At the LAK level, WTiMo2Te8 (space group No. 25) (under an applied pressure of 1 GPa) shows a density of states within about 0.4 eV of the Fermi energy of 0.401 states/eV per atom.

At the DFT-HSE06 level, In4AlPAs4 (space group R3m) (-2% uniaxial strain along [11-20]) shows a calculated bandgap of 0.9 eV.

At the PBEsol+DMFT level, La4NiPt3Si4 (space group No. 5) shows a largest long-lived d-shell local moment in the paramagnetic state of 0.066 Bohr magnetons, a largest unscreened (instantaneous) d-shell local moment of 1.002 Bohr magnetons and a quasiparticle mass renormalisation of 1.037.

According to rev-vdW-DF2, Ag2CdGeSe2S2 (space group No. 1) (remark: doubtful: it includes the strain energy of another functional's geometry) has a formation energy from the elements of -0.3 eV atom⁻¹.

According to PBEsol+DMFT, Ti2Nb3CN4 (space group No. 187) has a calculated bandgap of 0.0 eV.

At the DFT (LDA) level, Co2RhAl3 (space group No. 65) shows a density of states within about 0.2 eV of the Fermi energy of 0.428 states/eV per atom.

According to TASK, ordered MgIn1.5Ga0.5O4 (space group No. 166) has a hole effective mass (harmonic mean over directions) of 1.417 m0.

At the DFT-PBEsol level, BaRh6Si4 (space group No. 187) shows a volume per atom of 15 A^3/atom.

At the DFT-r2SCAN level, K2CaCdSb2 (space group No. 115) shows a volume per atom of 35 A^3/atom.

According to DFT-r2SCAN, Hf2GaC (space group No. 166) (+1.5% uniaxial strain parallel to [11-20]) has a volume per atom of 16 A^3/atom.

At the HSE12s+SOC level, double perovskite NaLa2TaO6 ((010) biaxial strain, ε_∥ = -2.4%, ε_⊥ = 0) shows a calculated E_g (direct) of 6.134 eV, an energy relative to the unstrained structure of 13.13 meV per atom and a mean in-plane stress (negative in compression) of -6.836 GPa.

According to DFT-PBEsol, PdAgO2 (space group No. 12) has an arithmetic mean of the Voigt and Reuss shear moduli of 28.95 GPa, a Hill Young's modulus E_H of 78.37 GPa, a Poisson's ratio (Hill) of 0.353, an isotropic aggregate V_P of 4.091 km s⁻¹ and a shear sound speed (polycrystalline) of 1.948 km s⁻¹.

According to DFT-r2SCAN, Cu2HgGeSTe2Se (space group No. 8) (remark: without LO-TO splitting) has a maximum zone-center phonon frequency (no LO-TO splitting) of 317 cm⁻¹.

At the r2SCAN+D3(BJ) level, TiAsPO6F2 (space group No. 156) shows a volume per atom of 13 A^3/atom.

At the MACE-MPA-0 (machine-learned potential) level, ordered CdS0.6Se0.2Te0.2 (space group No. 160) shows a volume per atom of 29 A^3/atom.

According to DFT-PBEsol, InGaAl4P6 (space group P3m1) (-1% biaxial strain in the (0001) plane) (remark: without LO-TO splitting) has a maximum zone-center phonon frequency (no LO-TO splitting) of 474 cm⁻¹.

According to DFT-r2SCAN, ordered BaHf0.75Ti0.25O3 (space group No. 38) (remark: without LO-TO splitting) has a maximum zone-center phonon frequency (no LO-TO splitting) of 728 cm⁻¹.

According to r2SCAN+SOC, AgPS3 (space group No. 71) (remark: doubtful) has a hole effective mass (harmonic mean over directions) of 1.196 m0.

At the DFT-HSE06 level, ordered W0.5Mo0.5O2 (space group No. 160) shows a calculated E_g (direct) of 2.008 eV.

At the r2SCAN+D3(BJ) level, wurtzite AlN (space group P63mc) (+1.12% shear strain between [0001] and [11-20]) shows a lowest zone-centre optic mode frequency (negative when imaginary) of 249.4 cm⁻¹, an orientationally averaged electronic relative permittivity ε_r,∞ of 4.187 and a polarization-averaged long-wavelength refractive index of 2.046. In the lab, unstrained AlN (P63mc) shows an electronic permittivity of 4.6 and a refractive index of 2.15 (infrared).

At the DFT-PBEsol level, Ba2HFI2 (space group No. 115) (remark: without LO-TO splitting) shows a maximum zone-center phonon frequency (no LO-TO splitting) of 760 cm⁻¹.

At the DFT-PBEsol level, Fe2Co (space group C2/m) shows a lattice constant a of 3.956 angstrom, a length of lattice vector b of 3.956 angstrom, a unit-cell parameter c of 4.671 angstrom, a volumetric mass density of 8.554 g/cm^3, an average nearest-neighbor distance of 2.424 angstrom and an average distance from Co to its 8 nearest neighbors of 2.424 angstrom.

According to PBEsol+D3, KMgBiCl6 (space group No. 149) has a formation energy from the elements of -1.7 eV atom⁻¹.

According to DFT (LDA), ZnSiN2 (space group R-3m) (+1% uniaxial strain along [11-20], other dimensions held) has a calculated bandgap of 2.0 eV.